CaB2O4 in Pbcn, holes by r2SCAN + spin-orbit coupling → (PF/τ)_max (300 K) 11 ×10¹⁰ W/(m K² s), (PF/τ)_max (600 K) 20 ×10¹⁰ W/(m K² s), (PF/τ)_max (900 K) 23 ×10¹⁰ W/(m K² s)
lanthanum diphosphide in Cc, CB electrons by HSE06 + spin-orbit coupling → peak thermoelectric power factor per relaxation time at 300 K for a thermopower magnitude of 100 μV/K or more 3.2 ×10¹⁰ W/(m K² s), peak thermoelectric power factor per relaxation time at 600 K for a thermopower magnitude of 100 μV/K or more 9.7 ×10¹⁰ W/(m K² s)
bismuth diselenide in C2/m, holes in the valence band by r2SCAN + spin-orbit coupling (remark: The undoped crystal's own electrons and holes change the coefficient by 10 μV/K or more up to 10¹⁹ per cm³ at 600 K and up to 10²⁰ at 900 K, and the second set's often at heavier doping and lower temperature too. Those values, of which some even have their sign reversed, hang on the gap, and on giving electrons and holes the same relaxation time. r2SCAN usually makes a gap too narrow. HSE06 gives these bands a gap of 0.45 eV) → (PF/τ)_max (300 K) 20 ×10¹⁰ W/(m K² s), (PF/τ)_max (600 K) 43 ×10¹⁰ W/(m K² s), (PF/τ)_max (900 K) 66 ×10¹⁰ W/(m K² s)
tolovkite (IrSbS) in P2_13, CB electrons by HSE06 + spin-orbit coupling → (PF/τ)_max (300 K) 21 ×10¹⁰ W/(m K² s), (PF/τ)_max (600 K) 54 ×10¹⁰ W/(m K² s), (PF/τ)_max (900 K) 74 ×10¹⁰ W/(m K² s)
TiNiSi-type TiPtGe, CB electrons by r2SCAN + spin-orbit coupling (remark: The undoped crystal's own electrons and holes change the coefficient by 10 μV/K or more up to 10²⁰ per cm³ at 300 K, up to 10²¹ at 600 K and up to 10²¹ at 900 K, and the second set's often at heavier doping and lower temperature too. Those values, of which some even have their sign reversed, hang on the overlap, and on giving electrons and holes the same relaxation time. HSE06 gives these bands no gap) → (PF/τ)_max (300 K) 6.2 ×10¹⁰ W/(m K² s), (PF/τ)_max (600 K) 9.4 ×10¹⁰ W/(m K² s), (PF/τ)_max (900 K) 4.5 ×10¹⁰ W/(m K² s)
pre-perovskite lead titanate in I4/m, holes in the valence band by HSE06 + spin-orbit coupling → peak thermoelectric power factor per relaxation time at 300 K for a thermopower magnitude of 100 μV/K or more 5.3 ×10¹⁰ W/(m K² s)
Cu2HgSnSe3S in Cm, CB electrons by HSE06 + spin-orbit coupling → (PF/τ)_max (300 K) 0.95 ×10¹⁰ W/(m K² s), (PF/τ)_max (600 K) 3.1 ×10¹⁰ W/(m K² s), (PF/τ)_max (900 K) 8.5 ×10¹⁰ W/(m K² s)
La4As2O4S5 in P1, electrons by HSE06 + spin-orbit coupling → (PF/τ)_max (300 K) 12 ×10¹⁰ W/(m K² s), (PF/τ)_max (600 K) 19 ×10¹⁰ W/(m K² s), (PF/τ)_max (900 K) 20 ×10¹⁰ W/(m K² s)